Computed values

* YLuSi₂O₇ [C2]: PET-OMAD-S (machine-learned potential) volume per atom 12.8 A^3/atom
* Sn4Se4TeS3, sheet, on the lattice of Zr4Se4TeS3: PBE electron affinity 5.13 eV
* Pd₂Ni₂SiGe₃ [Pm], +3% equibiaxial strain in (001), other strain components zero: PW91 calculated bandgap energy 0.00 eV
* PbSrHfTiO₆ [Pmm2], in the BaSrHfTiO₆ lattice: LDA+U calculated minimum vertical band gap 3.089 eV